{"compound": "Mo", "space_group": "Im-3m, no. 229", "system": "freestanding [111]-oriented nanowire, 2.11 nm in diameter,, 61 atoms per repeat, 300 K, current along the wire", "method": "RPBE on rescaled r2SCAN geometries", "remark": "not checked against measurements; the k-mesh may miscount a channel", "ballistic conductance at E − E_F = -0.2 eV [G₀]": 51.4, "ballistic conductance at E − E_F = -0.1 eV [G₀]": 48.1, "ballistic conductance at E − E_F = +0.1 eV [G₀]": 61.4, "ballistic conductance at E − E_F = +0.2 eV [G₀]": 66.7}
{"compound": "CW", "space_group": "P-6m2, no. 187", "system": "freestanding [0001]-oriented nanowire, 1.33 nm in diameter,, 38 atoms per repeat, as W19C19, 300 K, current along the wire", "method": "PBEsol + non-self-consistent spin-orbit coupling on rescaled r2SCAN geometries", "remark": "not checked against measurements; partly reconstructed from the ideal cut; functionals differ widely on its moments; the k-mesh may miscount a channel", "ballistic conductance at E − E_F = -0.2 eV [G₀]": 10.4, "ballistic conductance at E − E_F = -0.1 eV [G₀]": 9.94, "ballistic conductance at E − E_F = +0.1 eV [G₀]": 11.1, "ballistic conductance at E − E_F = +0.2 eV [G₀]": 10.5}
{"compound": "RhSi", "space_group": "Pnma, no. 62", "system": "freestanding [001]-oriented nanowire, 0.62 nm in diameter,, 14 atoms per repeat, as Rh7Si7, 300 K, current along the wire", "method": "DFT (r2SCAN)", "remark": "not checked against measurements", "ballistic conductance at E − E_F = -0.2 eV [G₀]": 0.771, "ballistic conductance at E − E_F = -0.1 eV [G₀]": 1.01, "ballistic conductance at E − E_F = +0.1 eV [G₀]": 1.34, "ballistic conductance at E − E_F = +0.2 eV [G₀]": 1.16}
{"compound": "NiSi", "space_group": "Pnma, no. 62", "system": "freestanding [001]-oriented nanowire, 1.07 nm in diameter,, 42 atoms per repeat, as Ni21Si21, 300 K, current along the wire", "method": "DFT (r2SCAN)", "remark": "not checked against measurements; partly reconstructed from the ideal cut", "ballistic conductance at E − E_F = -0.2 eV [G₀]": 2.46, "ballistic conductance at E − E_F = -0.1 eV [G₀]": 2.99, "ballistic conductance at E − E_F = +0.1 eV [G₀]": 2.59, "ballistic conductance at E − E_F = +0.2 eV [G₀]": 2.09}
{"compound": "NbSi2", "space_group": "P6222, no. 180", "system": "freestanding [10-10]-oriented nanowire, 0.45 nm in diameter,, 9 atoms per repeat, as Nb3Si6, 300 K, current along the wire", "method": "PBEsol on rescaled r2SCAN geometries", "remark": "not checked against measurements; partly reconstructed from the ideal cut; very sensitive to the Fermi level", "ballistic conductance at E − E_F = -0.2 eV [G₀]": 1.87, "ballistic conductance at E − E_F = -0.1 eV [G₀]": 2.31, "ballistic conductance at E − E_F = +0.1 eV [G₀]": 1.21, "ballistic conductance at E − E_F = +0.2 eV [G₀]": 2.01}
{"compound": "Ta", "space_group": "Im-3m, no. 229", "system": "freestanding [111]-oriented nanowire, 1.24 nm in diameter,, 19 atoms per repeat, 300 K, current along the wire", "method": "RPBE on rescaled r2SCAN geometries", "remark": "not checked against measurements; functionals differ widely on its moments", "G_ball [G₀]": 13.8, "G_ballistic/A [×10¹⁵ S/m²]": 0.876, "ballistic conductance per unit area normalised by its bulk value": 0.518, "σ/σ_bulk (same constant τ)": 0.282}
{"compound": "AlPt", "space_group": "P213, no. 198", "system": "freestanding [110]-oriented nanowire, 0.61 nm in diameter,, 14 atoms per repeat, as Al7Pt7, 300 K, current along the wire", "method": "PBEsol + non-self-consistent spin-orbit coupling on rescaled r2SCAN geometries", "remark": "not checked against measurements; partly reconstructed from the ideal cut", "G_ball [G₀]": 2.04, "G_ballistic/A [×10¹⁵ S/m²]": 0.540, "ballistic conductance per unit area normalised by its bulk value": 2.71, "σ/σ_bulk (same constant τ)": 2.69}
{"compound": "CoAl", "space_group": "Pm-3m", "system": "free-standing 1.27 nm diameter [100] nanowire, 32 atoms per repeat, as Al16Co16, 300 K, current along the wire", "method": "DFT-PBEsol", "remark": "not checked against measurements", "G_ball [G₀]": 10.0, "G_ballistic/A [×10¹⁵ S/m²]": 0.610, "ballistic conductance per unit area normalised by its bulk value": 1.25, "σ/σ_bulk (same constant τ)": 0.848, "majority-spin ballistic conductance fraction G_maj/(G_maj + G_min) [%]": 54}
{"compound": "Ir", "space_group": "Fm-3m, no. 225", "system": "freestanding [111]-oriented nanowire, 0.44 nm in diameter,, 7 atoms per repeat, 300 K, current along the wire", "method": "PBEsol on rescaled r2SCAN geometries", "remark": "not checked against measurements; another spin state competes", "ballistic conductance at E − E_F = -0.2 eV [G₀]": 2.01, "ballistic conductance at E − E_F = -0.1 eV [G₀]": 1.41, "ballistic conductance at E − E_F = +0.1 eV [G₀]": 0.681, "ballistic conductance at E − E_F = +0.2 eV [G₀]": 0.757}
{"compound": "PTa", "space_group": "I41md, no. 109", "system": "freestanding [100]-oriented nanowire, 0.78 nm in diameter,, 10 atoms per repeat, as Ta5P5, 300 K, current along the wire", "method": "RPBE on rescaled r2SCAN geometries", "remark": "not checked against measurements; very sensitive to the Fermi level", "G_ball [G₀]": 2.58, "G_ballistic/A [×10¹⁵ S/m²]": 0.416, "ballistic conductance per unit area normalised by its bulk value": 8.24, "σ/σ_bulk (same constant τ)": 7.47}
{"compound": "AlTi", "space_group": "P4/mmm, no. 123", "system": "freestanding [110]-oriented nanowire, 0.47 nm in diameter,, indices of the four-atom cell, 3 atoms per repeat, as Al2Ti, 300 K, current along the wire", "method": "RPBE on rescaled r2SCAN geometries", "remark": "not checked against measurements; the relaxation wasn't fully converged", "ballistic conductance at E − E_F = -0.2 eV [G₀]": 2.93, "ballistic conductance at E − E_F = -0.1 eV [G₀]": 2.53, "ballistic conductance at E − E_F = +0.1 eV [G₀]": 3.22, "ballistic conductance at E − E_F = +0.2 eV [G₀]": 3.50}
{"compound": "Al3Sc", "space_group": "Pm-3m, no. 221", "system": "freestanding [110]-oriented nanowire, 0.78 nm in diameter,, 16 atoms per repeat, as Al12Sc4, 300 K, current along the wire", "method": "PBEsol on rescaled r2SCAN geometries", "remark": "not checked against measurements; functionals differ widely on its moments; its moments gain little, and may vanish with more k-points", "ballistic conductance at E − E_F = -0.2 eV [G₀]": 3.05, "ballistic conductance at E − E_F = -0.1 eV [G₀]": 3.18, "ballistic conductance at E − E_F = +0.1 eV [G₀]": 4.96, "ballistic conductance at E − E_F = +0.2 eV [G₀]": 4.91}
{"compound": "Au", "space_group": "Fm-3m, no. 225", "system": "freestanding [100]-oriented nanowire, 0.47 nm in diameter,, 4 atoms per repeat, 300 K, current along the wire", "method": "PBEsol + non-self-consistent spin-orbit coupling on rescaled r2SCAN geometries", "remark": "not checked against measurements", "ballistic conductance at E − E_F = -0.2 eV [G₀]": 2.26, "ballistic conductance at E − E_F = -0.1 eV [G₀]": 2.94, "ballistic conductance at E − E_F = +0.1 eV [G₀]": 3.00, "ballistic conductance at E − E_F = +0.2 eV [G₀]": 3.02}
{"compound": "AlRh", "space_group": "Pm-3m, no. 221", "system": "freestanding [100]-oriented nanowire, 1.46 nm in diameter,, 38 atoms per repeat, as Al19Rh19, 300 K, current along the wire", "method": "PBEsol + non-self-consistent spin-orbit coupling on rescaled r2SCAN geometries", "remark": "not checked against measurements", "ballistic conductance at E − E_F = -0.2 eV [G₀]": 13.9, "ballistic conductance at E − E_F = -0.1 eV [G₀]": 11.4, "ballistic conductance at E − E_F = +0.1 eV [G₀]": 10.8, "ballistic conductance at E − E_F = +0.2 eV [G₀]": 10.8}
{"compound": "Nb", "space_group": "Im-3m, no. 229", "system": "freestanding [110]-oriented nanowire, 0.83 nm in diameter,, 14 atoms per repeat, 300 K, current along the wire", "method": "PBEsol on rescaled r2SCAN geometries", "remark": "not checked against measurements; functionals differ widely on its moments", "ballistic conductance at E − E_F = -0.2 eV [G₀]": 5.38, "ballistic conductance at E − E_F = -0.1 eV [G₀]": 6.16, "ballistic conductance at E − E_F = +0.1 eV [G₀]": 5.73, "ballistic conductance at E − E_F = +0.2 eV [G₀]": 5.81}
{"compound": "Ag", "space_group": "Fm-3m, no. 225", "system": "freestanding [100]-oriented nanowire, 1.31 nm in diameter,, 32 atoms per repeat, 300 K, current along the wire", "method": "RPBE on rescaled r2SCAN geometries", "remark": "not checked against measurements", "G_ball [G₀]": 13.0, "G_ballistic/A [×10¹⁵ S/m²]": 0.712, "ballistic conductance per unit area normalised by its bulk value": 0.865, "σ/σ_bulk (same constant τ)": 0.644}
{"compound": "RuAl", "space_group": "Pm-3m", "system": "free-standing 0.57 nm diameter [111] nanowire, 10 atoms per repeat, as Al5Ru5, 300 K, current along the wire", "method": "PBEsol on rescaled r2SCAN geometries", "remark": "not checked against measurements", "G_ball [G₀]": 2.30, "G_ballistic/A [×10¹⁵ S/m²]": 0.697, "ballistic conductance per unit area normalised by its bulk value": 0.500, "σ/σ_bulk (same constant τ)": 0.213, "majority-spin ballistic conductance fraction G_maj/(G_maj + G_min) [%]": 49}
{"compound": "NbP", "space_group": "I41md, no. 109", "system": "freestanding [110]-oriented nanowire, 0.42 nm in diameter,, 4 atoms per repeat, as Nb2P2, 300 K, current along the wire", "method": "PBEsol on rescaled r2SCAN geometries", "remark": "not checked against measurements; the relaxation wasn't fully converged", "ballistic conductance at E − E_F = -0.2 eV [G₀]": 1.83, "ballistic conductance at E − E_F = -0.1 eV [G₀]": 1.53, "ballistic conductance at E − E_F = +0.1 eV [G₀]": 2.13, "ballistic conductance at E − E_F = +0.2 eV [G₀]": 2.10}
{"compound": "Mo2N", "space_group": "I41/amd", "system": "free-standing 0.48 nm diameter [001] nanowire, 12 atoms per repeat, as Mo8N4, 300 K, current along the wire", "method": "RPBE on rescaled r2SCAN geometries", "remark": "not checked against measurements", "ballistic conductance at E − E_F = -0.2 eV [G₀]": 2.27, "ballistic conductance at E − E_F = -0.1 eV [G₀]": 2.92, "ballistic conductance at E − E_F = +0.1 eV [G₀]": 2.89, "ballistic conductance at E − E_F = +0.2 eV [G₀]": 3.85}
{"compound": "Rh", "space_group": "Fm-3m, no. 225", "system": "freestanding [111]-oriented nanowire, 0.56 nm in diameter,, 12 atoms per repeat, 300 K, current along the wire", "method": "RPBE on rescaled r2SCAN geometries", "remark": "not checked against measurements; a lower magnetic state may have been missed", "G_ball [G₀]": 2.85, "G_ballistic/A [×10¹⁵ S/m²]": 0.859, "ballistic conductance per unit area normalised by its bulk value": 0.397, "σ/σ_bulk (same constant τ)": 0.151, "majority-spin ballistic conductance fraction G_maj/(G_maj + G_min) [%]": 60}
{"compound": "TaAs", "space_group": "I41md", "system": "free-standing 0.95 nm diameter [110] nanowire, 20 atoms per repeat, as Ta10As10, 300 K, current along the wire", "method": "DFT (r2SCAN)", "remark": "not checked against measurements; partly reconstructed from the ideal cut; gapped, so only thermal carriers conduct and the value is very unsure", "G_ball [G₀]": 1.18, "G_ballistic/A [×10¹⁵ S/m²]": 0.128, "ballistic conductance per unit area normalised by its bulk value": 2.93, "σ/σ_bulk (same constant τ)": 1.09}
{"compound": "IrAl", "space_group": "Pm-3m", "system": "free-standing 0.57 nm diameter [111] nanowire, 10 atoms per repeat, as Al5Ir5, 300 K, current along the wire", "method": "DFT (r2SCAN)", "remark": "not checked against measurements", "ballistic conductance at E − E_F = -0.2 eV [G₀]": 0.349, "ballistic conductance at E − E_F = -0.1 eV [G₀]": 1.62, "ballistic conductance at E − E_F = +0.1 eV [G₀]": 2.52, "ballistic conductance at E − E_F = +0.2 eV [G₀]": 2.95}
{"compound": "NiAl", "space_group": "Pm-3m", "system": "free-standing 1.46 nm diameter [110] nanowire, 58 atoms per repeat, as Al29Ni29, 300 K, current along the wire", "method": "DFT (r2SCAN)", "remark": "not checked against measurements; a slightly lower magnetic state may exist", "G_ball [G₀]": 12.9, "G_ballistic/A [×10¹⁵ S/m²]": 0.597, "ballistic conductance per unit area normalised by its bulk value": 0.581, "σ/σ_bulk (same constant τ)": 0.348}
{"compound": "W", "space_group": "Im-3m, no. 229", "system": "freestanding [110]-oriented nanowire, 0.8 nm in diameter,, 14 atoms per repeat, 300 K, current along the wire", "method": "PBEsol on rescaled r2SCAN geometries", "remark": "not checked against measurements; functionals differ widely on its moments; the k-mesh may miscount a channel", "G_ball [G₀]": 6.31, "G_ballistic/A [×10¹⁵ S/m²]": 0.991, "ballistic conductance per unit area normalised by its bulk value": 1.09, "σ/σ_bulk (same constant τ)": 0.326}
{"compound": "CoSi2", "space_group": "Fm-3m", "system": "free-standing 0.87 nm diameter [110] nanowire, 18 atoms per repeat, as Co6Si12, 300 K, current along the wire", "method": "RPBE on rescaled r2SCAN geometries", "remark": "not checked against measurements", "G_ball [G₀]": 5.09, "G_ballistic/A [×10¹⁵ S/m²]": 0.641, "ballistic conductance per unit area normalised by its bulk value": 0.819, "σ/σ_bulk (same constant τ)": 0.526}
{"compound": "Cu", "space_group": "Fm-3m", "system": "free-standing 1.57 nm diameter [110] nanowire, 43 atoms per repeat, 300 K, current along the wire", "method": "DFT (r2SCAN)", "remark": "not checked against measurements", "G_ball [G₀]": 28.7, "G_ballistic/A [×10¹⁵ S/m²]": 1.14, "ballistic conductance per unit area normalised by its bulk value": 0.973, "σ/σ_bulk (same constant τ)": 0.878}
{"compound": "MoSi2", "space_group": "I4/mmm, no. 139", "system": "freestanding [001]-oriented nanowire, 0.44 nm in diameter,, 9 atoms per repeat, as Mo3Si6, 300 K, current along the wire", "method": "RPBE on rescaled r2SCAN geometries", "remark": "not checked against measurements; partly reconstructed from the ideal cut", "G_ball [G₀]": 1.59, "G_ballistic/A [×10¹⁵ S/m²]": 0.789, "ballistic conductance per unit area normalised by its bulk value": 6.05, "σ/σ_bulk (same constant τ)": 5.43, "majority-spin ballistic conductance fraction G_maj/(G_maj + G_min) [%]": 33}
{"compound": "Os", "space_group": "P63/mmc", "system": "free-standing 0.48 nm diameter [10-10] nanowire, 6 atoms per repeat, 300 K, current along the wire", "method": "PBEsol on rescaled r2SCAN geometries", "remark": "not checked against measurements", "G_ball [G₀]": 3.68, "G_ballistic/A [×10¹⁵ S/m²]": 1.62, "ballistic conductance per unit area normalised by its bulk value": 1.42, "σ/σ_bulk (same constant τ)": 0.523, "majority-spin ballistic conductance fraction G_maj/(G_maj + G_min) [%]": 49}
{"compound": "Al", "space_group": "Fm-3m, no. 225", "system": "freestanding [100]-oriented nanowire, 1.27 nm in diameter,, 32 atoms per repeat, 300 K, current along the wire", "method": "DFT (r2SCAN)", "remark": "not checked against measurements", "G_ball [G₀]": 20.6, "G_ballistic/A [×10¹⁵ S/m²]": 1.26, "ballistic conductance per unit area normalised by its bulk value": 0.851, "σ/σ_bulk (same constant τ)": 0.610}
{"compound": "Co", "space_group": "P63/mmc", "system": "free-standing 0.56 nm diameter [10-10] nanowire, 10 atoms per repeat, 300 K, current along the wire", "method": "r2SCAN on rescaled PBEsol geometries", "remark": "not checked against measurements; a lower magnetic state may have been missed", "ballistic conductance at E − E_F = -0.2 eV [G₀]": 3.56, "ballistic conductance at E − E_F = -0.1 eV [G₀]": 4.23, "ballistic conductance at E − E_F = +0.1 eV [G₀]": 4.23, "ballistic conductance at E − E_F = +0.2 eV [G₀]": 4.68}
{"compound": "Si2Ti", "space_group": "Fddd, no. 70", "system": "freestanding [001]-oriented nanowire, 1 nm in diameter,, with a the shortest axis and c the longest, 48 atoms per repeat, as Ti16Si32, 300 K, current along the wire", "method": "RPBE on rescaled r2SCAN geometries", "remark": "not checked against measurements; partly reconstructed from the ideal cut; functionals differ widely on its moments; the k-mesh may miscount a channel", "G_ball [G₀]": 1.77, "G_ballistic/A [×10¹⁵ S/m²]": 0.171, "ballistic conductance per unit area normalised by its bulk value": 0.324, "σ/σ_bulk (same constant τ)": 0.0751, "majority-spin ballistic conductance fraction G_maj/(G_maj + G_min) [%]": 42}